Within r2SCAN+SOC, NbMo4Si in Amm2 (+2% uniaxial strain along [001]) is found to have a mean density of states in a window of roughly ±0.2 eV centred on EF of 0.783 states/eV per atom, a ΔE vs. the undeformed cell of 4.364 meV per atom and a σ_uniaxial (tensile > 0) of 4.582 GPa.
Within DFT (PBEsol), CsKNb2O6 in R3m (remark: doubtful: the cell and its end members may not have kept one structure) is found to have a ΔH_mix relative to KNbO₃ (R3m) and CsNbO₃ (R3m) of 20.47 meV per atom.